We ran vdW-DF3-opt1 on AgAl3P2Se2 (P-4m2) and found that its calculated band gap is 1.30 eV.
When HfGaAl (Imma, orthorhombic) is calculated with DFT-PBEsol, the D(E) averaged from about 0.2 eV below to about 0.2 eV above EF is 0.319 states/eV per atom, the shear modulus (VRH average) is 91.07 GPa, the Hill Young's modulus EH is 220.1 GPa, the polarization-averaged intraband plasma energy is 2.361 eV, the direction-averaged resistivity scaling figure of merit (ρ0λ) is 36.90 10⁻¹⁶ Ω m² and the Poisson's ratio νH in the Hill approximation is 0.208.
We ran TASK on Mg2AsP7 (P1) (-1% biaxial strain in the (001) plane) and found that its calculated band gap is 0.94 eV.
When calcium orthostannate (Pbam, orthorhombic) is calculated with r²SCAN+D3(BJ)-ATM (remark: without LO-TO splitting), the highest-frequency Γ mode without LO–TO splitting is 628 cm⁻¹.
We ran DFT (LDA) on In4AlP4Bi (Imm2) and found that its D(E) averaged from about 0.2 eV below to about 0.2 eV above EF is 0.067 states/eV per atom.
We ran DFT (r2SCAN) on ordered Hf1.25Zr0.75O (Cm, monoclinic) and found that its mean separation ⟨d⟩ between zirconium and its 3 closest neighbors is 2.288 Å and its mean separation ⟨d⟩ between hafnium and its 3 closest neighbors is 2.273 Å.
When Ba3OSe2 (P-3m1, trigonal) is calculated with WC, the conduction-band effective mass is 0.44 mₑ.
We ran DFT-PBEsol on SrThCl6 (R-3, rhombohedral) (+0.75% [11-20]/[0001] shear strain) (remark: without LO-TO splitting) and found that its highest-frequency Γ mode without LO–TO splitting is 302 cm⁻¹.